Simulation summary

MgInCr4Se8 [F-43m, cubic], at T = 600 K by r2SCAN meta-GGA (remark: metallic, and in good metals electrons carry most of the heat; the lattice part leaves out scattering by electrons, so may be too high) → lattice thermal conductivity 3.0 W/(m K), isotopically pure lattice thermal conductivity 3.1 W/(m K), lattice thermal conductivity in 100 nm grains 2.0 W/(m K), lattice thermal diffusivity 1.7 mm²/s, isochoric heat capacity 1.80 MJ/(m³ K), heat capacity weighted anharmonic linewidth percent of frequency 2.6
K2SnO3 [Pnma, orthorhombic], at T = 300 K by r2SCAN meta-GGA → lattice thermal conductivity 1.5 W/(m K), isotopically pure lattice thermal conductivity 1.5 W/(m K), lattice thermal conductivity in 100 nm grains 1.3 W/(m K), lattice thermal diffusivity 0.73 mm²/s, isochoric heat capacity 2.00 MJ/(m³ K), heat capacity weighted anharmonic linewidth percent of frequency 5.9
La2OS2 [Cmc21, orthorhombic], at T = 600 K by r2SCAN meta-GGA → lattice thermal conductivity 1.2 W/(m K), isotopically pure lattice thermal conductivity 1.2 W/(m K), lattice thermal conductivity in 100 nm grains 1.0 W/(m K), lattice thermal diffusivity 0.68 mm²/s, isochoric heat capacity 1.75 MJ/(m³ K), heat capacity weighted anharmonic linewidth percent of frequency 7.8
Ca2CuCoN2 [Pmmm, orthorhombic], at T = 300 K by r2SCAN meta-GGA → lattice thermal conductivity (a) 29 W/(m K), lattice thermal conductivity (b) 20 W/(m K), lattice thermal conductivity (c) 6.2 W/(m K)